When the Ba4CaAg (110) surface [P4/mmm, no. 123] (8.7 Å slab) is calculated with r²SCAN, the surface energy is 0.36 J m⁻².
We ran SCAN+rVV10 on the Ni3Au2CuSn6 (11-20) surface [P-31m, no. 162] (10.6 Å slab) (remark: doubtful: it includes the strain energy of another functional's geometry) and found that its surface energy is 1.17 J m⁻².
When the SrIn5 (11-20) surface [P6/mmm, no. 191] (10.3 Å slab) is calculated with GGA-PBEsol, the surface energy is 0.59 J m⁻².
We ran PET-OMAD-S (machine-learned potential) on the Ba2GaSe (001) surface [Cmcm, no. 63] (6.8 Å slab) and found that its surface energy is 0.52 J m⁻².
We ran r2SCAN+rVV10 on the (10-11) surface of VNi6Ge6 [P6/mmm] (3.8 Å film) (remark: doubtful: it includes the strain energy of another functional's geometry) and found that its surface energy is 1.56 J m⁻².
We ran PET-OMAD-S (machine-learned potential) on the HfNbIn (110) surface [I4mm, no. 107] (12.5 Å slab) and found that its surface energy is 1.75 J m⁻².
We ran r²SCAN on the HfN (10-10) surface [P6_3/mmc, no. 194] (5.4 Å slab) and found that its surface energy is 2.09 J m⁻².
We ran OFR2 on the ZrNiGe (010) surface [Pnma, no. 62] (7.7 Å slab) (remark: doubtful: it includes the strain energy of another functional's geometry) and found that its surface energy is 2.25 J m⁻².
When the V2Mn3CoSi2 (11-20) surface [R3m, no. 160] (3.9 Å slab) is calculated with r²SCAN (remark: doubtful), the surface energy is 2.22 J m⁻².
We ran PET-OMat-S+D3(BJ) (machine-learned potential) on the KNaCdSnS4 (100) surface [I-4, no. 82] (10.5 Å slab) and found that its surface energy is 0.45 J m⁻².
When the (11-20) surface of InGa3P3Sb [P3m1] (8.1 Å film) is calculated with HISS+SOC (remark: doubtful: it includes the strain energy of another functional's geometry), the surface energy is 0.57 J m⁻².
We ran GGA-PBEsol on the Fr2Na3I5 (010) surface [C2/m, no. 12] (4.9 Å slab) and found that its surface energy is 0.12 J m⁻².
When the (110) surface of RbLiZnO2 [C2/m] (12.7 Å film) is calculated with r²SCAN, the surface energy is 0.93 J m⁻².
When the Cu3In (100) surface [I4/mmm, no. 139] (5.7 Å slab) is calculated with r²SCAN, the surface energy is 1.30 J m⁻².
When the CoCuInBi (010) surface [Pmc2_1, no. 26] (11.0 Å slab) is calculated with vdW-DF2 (remark: doubtful: it includes the strain energy of another functional's geometry), the surface energy is 0.13 J m⁻².
We ran GGA-PBEsol on the Zr3RhGa5 (10-10) surface [P-62m, no. 189] (22.9 Å slab) and found that its surface energy is 1.67 J m⁻².
We ran r2SCAN+rVV10 on the Co2PtNiCu4 (11-20) surface [P3m1, no. 156] (6.4 Å slab) (remark: doubtful: it includes the strain energy of another functional's geometry) and found that its surface energy is 2.25 J m⁻².
We ran r²SCAN on the Ca2BiF (110) surface [P2_1/c, no. 14] (10.6 Å slab) and found that its surface energy is 0.67 J m⁻².
We ran r²SCAN on the HgZn2S2Te (100) surface [Imm2, no. 44] (8.0 Å slab) and found that its surface energy is 0.26 J m⁻².
We ran GGA-PBEsol on the ZrNb2C3 (010) surface [Immm, no. 71] (4.5 Å slab) and found that its surface energy is 1.86 J m⁻².
When the (100) surface of CaAg2SnS4 [I-42m] (15.3 Å film) is calculated with r2SCAN+D3(BJ)-ATM (remark: doubtful: it includes the strain energy of another functional's geometry), the surface energy is 0.78 J m⁻².
When the scheelite-type CaMoO4 (001) surface [I4_1/a, no. 88] (8.5 Å slab) is calculated with LDA (remark: doubtful: it includes the strain energy of another functional's geometry), the surface energy is 0.74 J m⁻².
We ran BLYP on the VB3 (001) surface [C2/m, no. 12] (5.5 Å slab) (remark: doubtful: it includes the strain energy of another functional's geometry) and found that its surface energy is 1.55 J m⁻².
When the (010) surface of BaAgF6 [C2/m] (7.7 Å film) is calculated with r²SCAN, the surface energy is 0.22 J m⁻².